HfTiV2O8 (space group P2), at 1.5 GPa by DFT (PBEsol) => density of states within about 0.4 eV of the Fermi energy 0.384 states/eV per atom, spin polarisation of the electronic states near the Fermi level 93.22 %, largest single-site spin moment (m_max) 1.043 μB
AlC₄SiW₆ (space group P6̄m2), under uniaxial strain of +1% in the [11̄00] direction by DFT (PBE) => density of states within about 0.4 eV of the Fermi energy 0.595 states/eV per atom